DFT results

| Compound | Symmetry | System | Theory | Result |
|---|---|---|---|---|
| Mo2SSe3 | - | two-dimensional (2D) nanosheet, ε_biax = -0.75% in plane | PET-OMAD-S+D3(BJ) (machine-learned potential) | E(ε) − E(0) 1.562 meV/atom; average in-plane stress (tensile positive) -1.140 N/m |
| Mn3Co2Ni | P4/mmm | under biaxial strain of +1.6% in the (001) plane | PET-OMat-S (machine-learned potential) | E(ε) − E(0) 4.363 meV/atom; average of the two in-plane principal stresses (tension taken as positive) 3.706 GPa |